At the DFT (r2SCAN) level, the nonpolar orthorhombic Pbcn polymorph of Hf0.5Zr0.5O2 at an Pb cation fraction of 3.12% and a compensating O-vacancy site fraction of 1.56% (σ = 0, single SQS configuration, Zr16Hf15PbO63) (remark: not checked against measurements) shows an energy relative to the polar o-phase (Pca2_1) of 54.5 meV per formula unit.